{"compound": "Y₃In₂N₅ (112̄0)", "space_group": "#166", "system": "film thickness 6.9 Å", "method": "HSE06", "calculated band gap E_g [eV]": 1.41}
{"compound": "TaNbW₂S₅O₃", "space_group": "#8", "method": "PBEsol", "calculated band gap E_g [eV]": 0.00}
{"compound": "ordered Si₀.₅Ge₀.₅O₂ (100)", "space_group": "#4", "system": "film thickness 4.3 Å", "method": "HSE06@PBE", "calculated band gap E_g [eV]": 6.33}
{"compound": "cadmoselite (CdSe)", "system": "(112̄0) slab, film thickness 4.3 Å", "method": "PBE", "calculated band gap E_g [eV]": 2.18, "experiment": "bulk CdSe (wurtzite, P63mc): band gap 1.73 eV (at Γ)"}